Simulation summary

- Ti2Se (P63/mmc): CHGNet 0.3.0 (machine-learned potential) (remark: without LO-TO splitting) highest Γ-point phonon frequency 261 cm⁻¹
- AlGaSnI6 (R3): SevenNet-0+D3(BJ) (machine-learned potential) elastic stiffness constant C44 3.70 GPa, highest Γ-point phonon frequency of the simulation cell 334.9 cm⁻¹, enthalpy of mixing ΔH_mix from the R3 end members Ga2SnI6 and Al2SnI6 -11.49 meV/atom, νH 0.333
- trigonal BaTiAs2O8 (P-3): HSE06+BSE binding energy of the first direct exciton 1.096 eV, photon energy of the first optically allowed exciton resonance 4.159 eV, refractive index at 589 nm including excitonic effects 2.043
- trigonal LN: r2SCAN lowest zone-centre optic mode frequency (negative when imaginary) 156.0 cm⁻¹, mean clamped-ion dielectric constant 4.902, polarization-averaged long-wavelength refractive index 2.214, extraordinary minus ordinary refractive index -0.057 [experiment: electronic permittivity 4.5 (single crystal, at 1060 nm, square of refractive index at 1.06 um), refractive index 2.286 (single crystal, n0), size of the birefringence 0.0919 (single crystal, at 600 nm)]